{"formula": "amorphous InGaZnO4 (cooled at 270 K/ps)", "case": "In atom (bonded to 5 O at 2.01 to 2.17 Å), defect-free, quenched sample 2", "xc": "r2SCAN", "remark": "such values missed their lab check, which had only other elements; a learned potential made the glass; the sign means little, as η is near 1", "C_Q (e²qQ/h) of ¹¹⁵In [MHz]": -182, "ηQ": 0.90}